DFT results

TiFe$_{4}$Si$_{3}$ (space group P4/mmm, tetragonal) / DFT (r2SCAN) / length of lattice vector a: 3.926 angstrom / c: 5.555 angstrom / calculated density: 6.893 g/cm³ / average nearest-neighbor distance ⟨d$_{NN}$⟩: 2.390 angstrom / shortest center-to-vertex distance in the Ti coordination polyhedron: 2.436 angstrom / largest Ti–ligand distance in the first coordination shell: 2.436 angstrom
ordered TaSe$_{0.25}$S$_{2.75}$ (space group Pm, monoclinic), +2% biaxial strain in the (010) plane, other dimensions held / rev-vdW-DF2 / mean density of states in a window of roughly ±0.4 eV centred on E$_{F}$: 0.208 states/eV per atom / energy relative to the unstrained structure: 5.253 meV per atom / avg. in-plane stress (+ = tension): 2.096 GPa
Fe$_{2}$CoSi (space group Fm$\bar{3}$m, cubic) / MACE-MPA-0 (machine-learned potential) / K$_{0}$: 189 GPa
CrF$_{5}$ (space group C2/m, monoclinic), on the lattice of MoF5 / DFT (LDA) / magnetic moment: 0.17 Bohr magnetons per atom
Mn$_{6}$PdFe$_{2}$ (space group C2/m, monoclinic), +0.8% biaxial strain in the (001) plane / MACE-MPA-0 (machine-learned potential) (remark: not the ground state) / mean atomic volume: 12.1 A^3/atom
α-Ta2C (space group P-3m1), +1.5% biaxial strain in the (11-20) plane / DFT (r2SCAN) / length of lattice vector a: 3.142 angstrom / c: 5.020 angstrom / calculated density: 14.65 g/cm³ / average nearest-neighbor distance ⟨d$_{NN}$⟩: 2.194 angstrom / shortest center-to-vertex distance in the Ta coordination polyhedron: 2.194 angstrom / largest Ta–ligand distance in the first coordination shell: 2.222 angstrom; vs lab value: unstrained Ta2C (CdI2 type (C6), P-3m1): a = 3.1, c = 4.94 Å; unstrained Ta2C (P-3m1): density = 15.1 g/cm³ (298 K)
ScZr2As (space group Cmcm) / MACE-MPA-0 (machine-learned potential) / mean atomic volume: 21.0 A^3/atom
SbAsSe (space group P4/nmm, tetragonal) / hybrid DFT (HSE06) (remark: doubtful: it includes the strain energy of another functional's geometry) / E$_{f}$: 0.12 eV per atom